Computed values

MS-B86bl gives platinum replacing silver (PtAg) in Ag3Pd (P63/mmc) (1 out of 18) an electronic DOS in a window of about ±0.4 eV centered on the Fermi energy of 0.345 states/eV per atom.

DFT (PBEsol) predicts that manganese replacing ruthenium (MnRu) in NaCl-type ruthenium monohydride (1 out of 16) has an electronic DOS in a window of about ±0.4 eV centered on the Fermi energy of 0.589 states/eV per atom, a near-EF spin polarization of 3.45 %, a net spin magnetic moment per cell of 1.75 μ_B and a maximum local spin moment of 1.969 μ_B.